Computed values

crystal, symmetry, case, theory, remark, result
Y2GaS, Cmcm, (111) surface, r²SCAN+rVV10, -, workfunction 3.29 eV
K5NbO5, Pbcm, -, HSE, -, "theoretical smallest direct band-gap energy Eg,dir 2.85 eV"
InHg8 (011) surface, C2/m, -, r²SCAN+rVV10, perhaps lowered by a distortion, surface energy 0.47 J m-2
Ga4Mn3, C2/m, -, r²SCAN, -, mass density 6.78 g/cm³; energy above the lowest-energy combination of other phases 65 meV atom⁻¹; atomization energy per atom 3.15 eV atom⁻¹; total density of states (TDOS) at EF 0.41 per eV per atom
SnP2Se6, R3, -, r²SCAN+rVV10, -, formation energy from the elements -0.23 eV atom⁻¹
Cu3RbSe2, P-3m1, -, strained cells' stresses (r²SCAN), -, longitudinal modulus CL as entered in AMSET 33 GPa
Ba2HfTiO6, P4/mmm, -, r²SCAN, -, formation energy from the elements -3.52 eV atom⁻¹
CsSH, I4/m, -, r²SCAN+rVV10, -, mass density 3.65 g/cm³; energy above the lowest-energy combination of other phases -200 meV atom⁻¹; atomization energy per atom 3.03 eV atom⁻¹